pristine (100) surface of TiN, reaction TiCl4 → TiCl3* + Cl* at a full inhibitor layer of acetylacetone (enol) (bound by Hacac → C5H7O2* + ½ H2; 3.4 per nm²), less one molecule per cell,, 1.78 nm² cell, gas at 10 Pa | transition-state theory on optB88-vdW//r²SCAN+rVV10 (remark: not checked against measurements; from a constrained structure, not a true saddle; the rate leaves out the wait in a deeper state, so may be far too fast; the top may be a constrained point on the way into the layer; with estimated vibrations) | log10(k_rev/s⁻¹) at 250 °C -9.3
amorphous HfO2 with 6.7 OH per 100 Å² of surface, tetrakis(ethylmethylamido)hafnium adsorbed, 1.19 nm² cell | transition-state theory on rev-vdW-DF2//r²SCAN+rVV10 (remark: not checked against measurements; crowded by its periodic images; includes a rearrangement of the surface; one patch of a glass that a learned potential made) | activation energy of non-dissociative desorption at 250 °C (Arrhenius) 1.69 eV | log10[k_des,mol (s⁻¹)] at 150 °C 3.2 | log10[k_des,mol (s⁻¹)] at 250 °C 7.0 | log10[k_des,mol (s⁻¹)] at 350 °C 9.6 | log10[k_des,mol (s⁻¹)] at 450 °C 11.5
bare W(110), dicarbonyl(methylcyclopentadienyl)(nitrosyl)molybdenum adsorbed on a full inhibitor layer of aniline (bound by aniline → C6H6N* + ½ H2; 2.7 per nm²), less one molecule per cell,, 1.48 nm² cell | transition-state theory on rev-vdW-DF2//r²SCAN+rVV10 (remark: not checked against measurements; with estimated vibrations) | log10[k_des,mol (s⁻¹)] at 150 °C 11.0
amorphous SiO2 with 4.1 OH per 100 Å² of surface, reaction Ru(tmm)(CO)3 → Ru(tmm)(CO)2* + CO (Ru(tmm)(CO)3 = tricarbonyl(trimethylenemethane)ruthenium) at a full inhibitor layer of (dimethylamino)dimethyl(octyl)silane (bound by SiMe2(nOct)(NMe2) + H* → SiC10H23* + C2H7N; 2.8 per nm²), 1.45 nm² cell | r²SCAN+rVV10 (remark: not checked against measurements; from a constrained structure, not a true saddle; one patch of a glass that a learned potential made; the slab has a lower form) | ETS − E(separated reactants) 3.46 eV | Ea from the adsorbed state 4.21 eV | increase in TS energy caused by the inhibitor, relative to the uninhibited surface, each at its best site 2.42 eV
clean Ru(0001), bis(ethylcyclopentadienyl)ruthenium adsorbed on a full inhibitor layer of 1-hexene (bound by BuCHCH2 → C6H11* + ½ H2; 4.4 per nm²), 1.57 nm² cell | r²SCAN+rVV10 (remark: not checked against measurements) | molecular adsorption energy (negative if bound) -0.80 eV
distorted bare cubic TaN(100) surface, HfCl4 adsorbed on a full inhibitor layer of aniline (bound by aniline → C6H6N* + ½ H2; 3.9 per nm²), 1.54 nm² cell | r²SCAN+rVV10 (remark: not checked against measurements; its electronic state is in doubt; the ideal slab's distortion is peculiar to this cell) | molecular adsorption energy (negative if bound) -0.57 eV
a-Si3N4 surface bearing 4.3 NH2 groups and 4.3 NH groups per nm², reaction Ru(acac)2(CO)2 → Ru(acac)2(CO)* + CO (Ru(acac)2(CO)2 = bis(acetylacetonato)dicarbonylruthenium), 2.33 nm² cell | rev-vdW-DF2//r²SCAN+rVV10 (remark: not checked against measurements; its edge-sharing tetrahedra may be unusually reactive; one patch of a glass that a learned potential made; the slab has a lower form) | energy change of reaction from isolated reactants to adsorbed products 0.01 eV | ΔE_rxn (separated reactants → separated products) 0.23 eV | energy required to desorb the gaseous product 0.22 eV
bare Cu(111), reaction [C5H7O2]* + Ru(PhEt)(Et-chd) → [C5H7O2]Ru(PhEt)* + Et-chd (Ru(PhEt)(Et-chd) = (1-ethyl-1,4-cyclohexadiene)(ethylbenzene)ruthenium) at a full inhibitor layer of acetylacetone (enol) (bound by Hacac → C5H7O2* + ½ H2; 2.7 per nm²), 1.48 nm² cell | optB88-vdW//r²SCAN+rVV10 (remark: not checked against measurements; from a constrained structure, not a true saddle; the true top may be higher) | ETS − E(separated reactants) 0.66 eV | Ea from the adsorbed state 1.62 eV
hexagonal La2O3(0001) surface with a hydroxyl density of 10.0 OH/nm², reaction O-H* + RuO4 → O-RuO3(OH)*, 1.20 nm² cell | optB88-vdW//r²SCAN+rVV10 (remark: not checked against measurements; the slab has a lower form; the surface has many forms, and lower ones may exist) | reaction energy to the adsorbed products relative to the separated reactants (annealed surface) -0.63 eV
amorphous Al2O3 with 7.2 OH per 100 Å² of surface, Mo(CO)6 adsorbed on a full inhibitor layer of octylphosphonic acid (bound by OctPO3H2 → OctPO3H2*; 4.5 per nm²), less one molecule per cell,, 1.11 nm² cell | ωB97M-V//r²SCAN+rVV10 (remark: not checked against measurements; one patch of a glass that a learned potential made; the reference layer relaxed to a lower form; the slab has a lower form) | molecular adsorption energy (negative if bound) -0.69 eV
disordered RuO2 layer on Ru(0001), with 3.8 OH per nm² (a model of ruthenium's native oxide), reaction Mo(NtBu)2(NMe2)2 → Mo(NtBu)2(NMe2)* + NMe2* (Mo(NtBu)2(NMe2)2 = bis(tert-butylimido)bis(dimethylamido)molybdenum), 1.57 nm² cell, gas at 10 Pa | transition-state theory on rev-vdW-DF2//r²SCAN+rVV10 (remark: this method missed its lab check on sticking probabilities; a structure isn't fully relaxed; includes a change of the surface's moments; its electronic state is in doubt; one patch of a glass that a learned potential made; the product can fall back, so it assumes a further step that takes 1 s; with estimated vibrations) | log10 of the net rate per site in s⁻¹ at 150 °C, for this reaction in the absence of competing ones -9.6 | log10 of the net rate per site in s⁻¹ at 250 °C, for this reaction in the absence of competing ones -5.5 | log10 of the net rate per site in s⁻¹ at 350 °C, for this reaction in the absence of competing ones -4.3 | log10 of the net rate per site in s⁻¹ at 450 °C, for this reaction in the absence of competing ones -5.4
amorphous WO3 with 4.1 OH per nm² (a model of tungsten's native oxide), carrying the product of O-H* + Mo(MeCp)(CO)2(NO) → O-Mo(CO)2(NO)* + MeCpH, H2 adsorbed, 1.46 nm² cell | HSE06-D3(BJ)//r²SCAN+rVV10 (remark: not checked against measurements; includes a rearrangement of the surface; one patch of a glass that a learned potential made; the precursor's own reaction is doubtful) | molecular adsorption energy (negative if bound) -0.41 eV
(0001) surface of wurtzite CoO bearing 5.7 bridging OH groups per square nanometre, representing cobalt native oxide, reaction O-H* + HfCl4 → O-HfCl3* + HCl at a full inhibitor layer of 3-hexyne (bound by hexyne + H* → C6H11*; 2.8 per nm²), less one molecule per cell,, 1.40 nm² cell, gas at 10 Pa | transition-state theory on rev-vdW-DF2//r²SCAN+rVV10 (remark: not checked against measurements; from a constrained structure, not a true saddle; the products lie above the transition state; this method nearly closes the oxide's gap; with estimated vibrations) | log10 of the net rate per site in s⁻¹ at 150 °C, for this reaction in the absence of competing ones 1.7 | log10 of the net rate per site in s⁻¹ at 250 °C, for this reaction in the absence of competing ones 3.7 | log10 of the net rate per site in s⁻¹ at 350 °C, for this reaction in the absence of competing ones 4.0
bare Mo(110), H2 adsorbed on a full inhibitor layer of N,N-dimethylaniline (bound by PhNMe2 → C8H10N* + ½ H2; 2.0 per nm²), 1.54 nm² cell | optB88-vdW//r²SCAN+rVV10 (remark: r2SCAN+rVV10 missed its lab check on layers' densities and losses) | molecular adsorption energy (negative if bound) -0.09 eV
clean Co(0001), bis(tert-butylimido)bis(dimethylamido)molybdenum adsorbed, 1.47 nm² cell | RPBE//r²SCAN+rVV10 (remark: not checked against measurements) | molecular adsorption energy (negative if bound) 1.22 eV
Si0.5Ge0.5(100)-(2×1):H (1 H per dimer atom), reaction MoF6 → MoF5* + F* (opening one of the surface's Si-Ge bonds), 1.22 nm² cell, gas at 10 Pa | transition-state theory on rev-vdW-DF2//r²SCAN+rVV10 (remark: this method missed its lab check on sticking probabilities; a spin crossing wasn't calculated; an electron probably moves on adsorption; from a constrained structure, not a true saddle; its electronic state is in doubt; one random arrangement of the alloy; the path was followed in a higher electronic state; the product can fall back, so it assumes a further step that takes 1 s; with estimated vibrations) | log10 of the net rate per site in s⁻¹ at 150 °C, for this reaction in the absence of competing ones -8.2 | log10 of the net rate per site in s⁻¹ at 250 °C, for this reaction in the absence of competing ones -9.1 | log10 of the net rate per site in s⁻¹ at 350 °C, for this reaction in the absence of competing ones -9.8 | log10 of the net rate per site in s⁻¹ at 450 °C, for this reaction in the absence of competing ones -10.2
AlN(0001), with NH2 on three in four of the top Al atoms and NH3 on the rest, carrying the product of Mo(C6H6)2 → Mo(C6H6)* + C6H6, H2 adsorbed, 1.00 nm² cell | transition-state theory on r²SCAN+rVV10 (remark: not checked against measurements; the polar slab has an unscreened field; the precursor's own reaction is doubtful) | log₁₀ of the Arrhenius prefactor for desorption of the intact molecule, in s⁻¹, at 250 °C 11.3 | log10[k_des,mol (s⁻¹)] at 150 °C 11.7 | log10[k_des,mol (s⁻¹)] at 250 °C 11.6 | log10[k_des,mol (s⁻¹)] at 350 °C 11.5 | log10[k_des,mol (s⁻¹)] at 450 °C 11.5